## reduced-density amorphous InGaZnO4 (ρ = 5.53 g cm⁻³), Ga atom (with a share of the trapped electrons; neighbours O at 1.87, 1.87 and 1.88 Å; nearest metal In at 2.60 Å; 3.42 Å from the defect) at interstitial H (charge -1; as a hydroxyl; nearest metals Zn at 2.3 Å, In at 2.6 Å, Zn at 2.9 Å, In at 2.9 Å and Ga at 2.9 Å)
r²SCAN results
remark: a learned potential made the glass; metals trap two of the electrons, and in HSE06 such forms are almost never as stable as charge +1
Δns in the atomic sphere relative to the same atom without the defect: 0.08

## amorphous indium gallium oxide with an atomic In:Ga ratio of 2:1, Ga atom (with a share of the trapped electrons; neighbours O at 1.84, 1.91 and 1.95 Å; nearest metal In at 2.92 Å; 2.02 Å from the defect) at an O vacancy (charge 0; the missing O was bonded to 1 In and 2 Ga; nearest metals Ga at 2.0 Å, In at 2.1 Å, Ga at 2.3 Å, In at 2.4 Å and In at 3.2 Å)
r²SCAN results
remark: a learned potential made the glass
Δns in the atomic sphere relative to the same atom without the defect: 0.08